Computed values

an added Ir atom in a-GeSe (net charge 0, mean of the cells) was studied in r²SCAN (remark: a learned potential made the glass; a saddle is unconfirmed), where its Bader atomic charge of Ir at the TS of the hop equals -0.29 e, its total spin moment at the transition state (TS) of the hop equals 1 μB, its shortest interatomic distance to Ir at the migration transition state equals 2.33 angstrom and its strain energy of the amorphous host at the migration saddle point equals 2.58 eV.

Within r²SCAN, an added Ir atom in a-Ga₂O₃ (in the -1 charge state, mean over the most stable site of each cell) (remark: a learned potential made the glass; charge or spin leaves the guest in some cells) is found to have an Ir Bader charge of 0.28 e and a total magnetization of 0.0 μB.

Within r²SCAN, an added Ir atom in a-Sc₂O₃ (net charge 0, mean of the cells) (remark: a learned potential made the glass) is found to have a Bader charge of Ir in the initial-state minimum before the hop of -0.06 e, a M_tot (initial state of migration) of 1 μB, a nearest-neighbor distance of Ir in the initial state of migration of 1.98 angstrom and a deformation energy of the glass, initial site of the hop of 1.57 eV.

Within r²SCAN, an added Ir atom in NiSi (Pnma, #62) (occupying a Ni site after displacing its Ni atom) is found to have a net Bader charge of iridium of -2.06 e, an atomic magnetic moment of iridium of 0 μB, an Ω_rel of 19.3 Å³, a shortest iridium-silicon distance of 2.33 angstrom and a shortest iridium-nickel distance of 2.64 angstrom.

A substitutional Ir impurity at the Si site (Ir(Si)) in Ti₃SiC₂ (P6₃/mmc, #194) was studied in r²SCAN, where its net Bader charge of iridium equals -1.74 e, its atomic magnetic moment of iridium equals 0 μB, its Ω_rel equals 7.0 Å³, its shortest iridium-silicon distance equals 2.70 angstrom and its shortest iridium-titanium distance equals 2.77 angstrom.

Within r2SCAN on r2SCAN+rVV10 geometries, a surface Ir atom (bonded to 9 Ir, and to C of the adsorbate; 1.1 Å below the adsorbate-free surface's top heavy atom) beside intact adsorbed dicobalt hexacarbonyl tert-butylacetylene on O-covered Ir(111) (0.25 ML, fcc sites, 2×2) (at a coverage of 0.98/nm²) (remark: at best metastable, as a reacted form is lower) is found to have a Bader charge on Ir in the ground state of 0.08 e and a Bader charge of Ir with the core hole (hole charge included) of -0.09 e.